Calculated properties

HSE06 ΔSCF on r2SCAN+rVV10 geometries gives a Si atom (in SiH3; bonded to 3 H, and to N of the surface) of reacted SiH4 (split into SiH3 (on N) and H (on Si)) on clean β-Si₃N₄(10-10) surface (coverage = 0.76/nm2) (remark: its lab check passed, but had no case like this; other products may be lower) a core-level Si 2p3/2 binding energy (from the vacuum level of the adsorbate-free surface, calibrated to one measured line) of 106.54 eV and a core-level Si 2p3/2 binding-energy shift (relative to the substrate's own line) of -0.89 eV.
RPBE on rescaled r2SCAN geometries gives the Ni-O pair (Ni on Mo's site and interstitial O) in Mo in Im-3m (108-site supercell) (remark: not checked against measurements; the interaction reaches far, so further shells and periodic images may matter; only an order of magnitude, with no vibrational entropy) a log10 of the equilibrium pairing constant (the pairs' concentration over the product of the lone atoms', all per host atom, in dilute solution at 100 °C) of 13.9 and a log10 of the equilibrium pairing constant (the pairs' concentration over the product of the lone atoms', all per host atom, in dilute solution at 400 °C) of 7.9.
DFT-HSE06 predicts that antisite nitrogen on the boron sublattice in h-boron nitride in P6₃/mmc (total magnetic moment 0 μB for q = 0 and 1 μB for q = -1) (remark: a lower electronic state was found; the same atoms are lower as another defect; one vibration describes it poorly; from an extrapolated curve; such barriers missed their lab check, and real ones can be far lower) has a Marcus capture barrier (electron capture at charge 0) of 0.40 eV.
HSE06-D3(BJ)//r2SCAN+rVV10 predicts that the reaction PH2* + H* → PH* + H2(g) (elimination from an adsorbed fragment; the group's H leaves with the other site's H, and its P atom bonds to that site) at two bonded surface atoms (Ga-PH2 and P-H) on (110) face of GaP, otherwise bare (A_cell = 1.25 nm²) (remark: not checked against measurements; the surface rearranged as it relaxed) has a reaction energy (to the separated products) of 1.26 eV, a reaction energy (to the adsorbed products, before desorption) of 1.20 eV and a desorption energy of the gaseous product of 0.06 eV.
r2SCAN ΔSCF on r2SCAN+rVV10 geometries gives an F atom (in C5H2F6O2; bonded to C; one of 6 alike) of reacted hexafluoroacetylacetone (enol) (turned into C6H5F6O2 (with CH3 from the slab, on Si)) on α-cristobalite SiO2(101) with 2.4 OSiMe3 and 2.4 OH per nm² (coverage 0.61 per nm²) (remark: not checked against measurements; one of several forms of this termination; other products may be lower) a core-level F 1s binding-energy shift (relative to F bonded to C in gaseous Hhfac, a mean over 6 such atoms) of -1.47 eV, an initial-state part of the F 1s shift (relative to F bonded to C in gaseous Hhfac, a mean over 6 such atoms) of -1.08 eV and a final-state (screening) part of the F 1s shift (relative to F bonded to C in gaseous Hhfac, a mean over 6 such atoms) of -0.39 eV.
RPBE on r2SCAN geometries gives the Sb PKA in cubic aluminum antimonide (AlSb) in F-43m (E_PKA = 17.2 eV, one run, T = 0 K, 144 atoms, CN = 4 (Al), initial velocity along [-0.2 -1 -0.57], 29° off the PKA→bonded neighbor vector, impact parameter b = 1.3 Å to Al 2.3 Å ahead) (remark: not checked against measurements) a potential energy over the perfect crystal's (at the trajectory's highest frame) of 12.64 eV.
HSE06-D3(BJ)//r2SCAN+rVV10 gives the reaction Si(SiH3)4(g) → Si(SiH3)3* + SiH3* (dissociative adsorption; the two halves go to facing atoms of two dimer rows) at whichever two nearby dimer atoms give the lowest path (bare Si and bare Si) on clean Si(001)-2×1 (2.36 nm² cell) (remark: not checked against measurements) an adsorption energy before reaction (negative if bound) of -1.19 eV and a reaction energy (from the separated reactants to the product, at the best site found) of -3.43 eV.
ωB97M-V//ωB97X-D3(BJ) gives the product complex of the gas-phase abstraction TaH3Cp2 + F → TaH2Cp2 + HF (doublet) (remark: not checked against measurements; strong spin-orbit coupling is left out) an enthalpy at 298 K relative to the separated reactants of -340.0 kJ/mol.
optB88-vdW//rev-vdW-DF2 gives cyclo[C(CO)CHCHCHCH]* on Rh(100) (remark: the same calculation in rev-vdW-DF2 missed its lab check on binding energies) a harmonic free energy of adsorption at 10 Pa (200 °C) of -2.40 eV, a harmonic free energy of adsorption at 10 Pa (300 °C) of -2.11 eV and a harmonic free energy of adsorption at 10 Pa (400 °C) of -1.82 eV.
G0W0@ωB97X-D3(BJ)//ωB97X-D3(BJ) gives gaseous W(vtms)(CO)4 (name: tetracarbonyl(vinyltrimethylsilane)tungsten) (remark: not checked against measurements) a binding energy of occupied level 1 (counted from the highest, with levels of like energy grouped) of 7.3 eV, a binding energy of occupied level 2 (counted from the highest, with levels of like energy grouped) of 7.6 eV, a binding energy of occupied level 3 (counted from the highest, with levels of like energy grouped) of 8.0 eV, a binding energy of occupied level 4 (counted from the highest, with levels of like energy grouped) of 10.5 eV, a binding energy of occupied level 5 (counted from the highest, with levels of like energy grouped) of 11.4 eV and a binding energy of occupied level 6 (counted from the highest, with levels of like energy grouped) of 12.0 eV.
rev-vdW-DF2 gives PCl₃ adsorbate on a distorted, bare cubic TaN(100) slab (coverage 0.65 per nm², reacted: split into P (on N and Ta) and 3 × Cl (on Ta), 3 P-Cl bonds opened) (remark: the thin slab distorts; the surface is metastable, as it has a lower form) a shortest bond from adsorbate Cl to surface Ta of 2.35 Å.
LAK on r2SCAN geometries gives the F-43m ZnTe host with iodine incorporated at 3.12% of the tellurium lattice positions (5.6×10²⁰ cm⁻³) (periodically repeated neutral impurity, at the pure host's r2SCAN+rVV10 lattice constants, SOC not included) (remark: the same calculation in HSE06 missed its lab check; the sampled k-points may miss some valleys) a rise of the absorption edge (undoped host with as many electrons in jellium) of 0.523 eV, an optical effective mass (undoped host with as many electrons in jellium) of 0.254 m_e and a unscreened plasma energy (undoped host with as many electrons in jellium) of 1.74 eV.